Compound, Symmetry, System, Functional, Remark, E_f [eV/atom], lab value
tetragonal CaMgF₄, P4/mmm, -, PBE, -, -3.61, -
tetragonal sodium aluminum hydride, P4₂/nmc, -, AM05, -, -0.02, NaAlH4 (I41/a): formation enthalpy -27 kcal/mol (298 K)
trigonal Ba₂TiNbS₆, P-3m1, -, PBEsol, -, -1.65, -
hexagonal TaNbVN₃, P-6m2, P-6m2 order with 0% unlike pairs, LDA, -, -1.53, -
orthorhombic PdCo₃GeSi, Pmma, -, PBE, -, -0.22, -
rhombohedral ordered LiTa₀.₅Nb₀.₅Se₃, R3, -, MACE-MPA-0 (machine-learned potential), -, -0.73, -
monoclinic ZnAl₆SiN₈, Pm, -, r²SCAN, doubtful: it includes the strain energy of another functional's geometry, -1.45, -
orthorhombic TiW₂NbO₈, Pmmm, -, PBEsol, -, -2.36, -
rhombohedral Co₃Nb₄O₁₂F₂, R-3m, -, PBE+U, -, -2.42, -
Sr2ZrTiO6, Amm2, started as Amm2, PBEsol, -, -3.51, -
HfNbSe4, -, sheet, PBEsol, -, -1.03, -
tetragonal CsRbSCl₆, P4/nmm, -, PBEsol, -, -1.13, -
cubic ordered SrHf₀.₅Zr₀.₅O₃, Fm-3m, -, PBE, -, -3.27, -
hexagonal ordered InGa₀.₅Al₀.₅Se₃, P-6m2, -, PBEsol, -, -0.46, -
hexagonal KBi₄O₆I, P6/mmm, -, PBEsol, -, -1.14, -
tetragonal ScBa₂TaO₆, P4/mmm, P4/mmm order with 67% unlike pairs, LDA, doubtful: it includes the strain energy of another functional's geometry, -3.55, -